First-principles data

hybrid DFT (HSE06) run on SnHgRb₂S₄ [C2] finished: calculated band gap Eg = 2.85 eV
r2SCAN+U run on Zn₄Cr₃VP₈O₂₈ [P1] finished: calculated band gap Eg = 1.81 eV
hybrid DFT (HSE06) run on TiCr₂O₅ [Cmcm] finished: calculated band gap Eg = 3.36 eV
hybrid DFT (HSE06) run on FeBe₁₅O₁₆ [Cm] finished: calculated band gap Eg = 3.88 eV
QSGW run on In₂AgSbTe₂ [I4̄m2] finished: calculated band gap Eg = 0.73 eV
hybrid DFT (HSE06) run on SnK₄Se₄ [Pnma] finished: calculated band gap Eg = 2.67 eV
hybrid DFT (HSE06) run on In₂CuAsTe₂ [Imm2] finished: calculated band gap Eg = 0.50 eV
DD-RSH-CAM with spin-orbit coupling run on NbAg₃Te₂Se₂ [Cmm2] finished: calculated band gap Eg = 2.01 eV
DFT (r2SCAN) run on YTa3C4 [R-3m] finished: calculated band gap Eg = 0.00 eV
hybrid DFT (HSE06) run on CrMn₂O₅ [P1̄] finished: calculated band gap Eg = 2.01 eV
DFT (r2SCAN) run on Sc₅Te₄ [I4/m], nonmagnetic calculation finished: calculated band gap Eg = 0.00 eV
r2SCAN+rVV10 run on Pd7B3 [P63mc] finished: calculated band gap Eg = 0.00 eV